DFT results

At the r2SCAN meta-GGA level, a neutral vacancy on the Al sublattice in sapphire (Al₂O₃) (Al-rich limit, 40-atom supercell) shows an E_f of 12.83 eV. At the SCAN level, neutral Li at an interstitial site in cristobalite-like BPO₄ (relative to the pure elements, supercell of 30 atoms) (remark: doubtful: it includes the strain energy of another functional's geometry) shows an E_f of 2.74 eV. At the MACE-MPA-0 (machine-learned potential) level, a (110)-oriented thortveitite-type Cd₂V₂O₇ surface (d_slab = 16.6 Å) shows a γ_surf of 0.29 J/m^2. According to RPBE, a (001)-oriented Mo surface (d_slab = 11.0 Å) has a density of states N(E) averaged over approximately EF ± 0.2 eV of 0.950 states/eV per atom. At the PBE+D3(BJ) level, an ultrathin sheet of WMoSe₄ (space group Pmma, No. 51) (1L) shows an electron affinity χ of 3.66 eV. At the DFT (PBEsol) level, NbCoPb (space group F4̄3m, No. 216) shows a lattice parameter a of 5.977 angstrom, a density ρ of 11.17 g cm⁻³, an average nearest-neighbor distance of 2.588 angstrom and an average distance between Pb and its 4 nearest neighbours of 2.588 angstrom. According to DFT (PBE), EuGa₄ (space group I4/mmm, No. 139) (remark: doubtful) has a density of states N(E) averaged over approximately EF ± 0.4 eV of 0.653 states/eV per atom and a spin polarisation of the electronic states near the Fermi level of 61.55 %. At the GLLB-SC level, baddeleyite-type TiO2 (space group P21/c) shows a computed minimum direct band gap of 4.273 eV. When TiO2 (anatase, I41/amd) is measured, the smallest direct gap is 3.5 eV. According to DFT (PBEsol), the (0001) surface of Mo3TlTe3 (space group P63/m) (4.6 Å film) has a WF of 4.51 eV. At the DFT-LDA level, a thin film exposing the (100) face of Ga₅As₂Sb₃ (≈8-Å-thick layer, film plane {110} in the underlying cubic frame, outermost As exchanged for N) shows an electron affinity χ of 4.06 eV. At the PBE+D3 level, a (112̄0)-oriented Ca₂NF surface (space group R3̄m, No. 166) (d_slab = 7.1 Å) shows an electron affinity χ of 1.87 eV. According to DFT (PBE), a (100)-oriented NiFe surface (space group C2/m, No. 12) (d_slab = 8.2 Å) has a γ_surf of 2.02 J/m^2.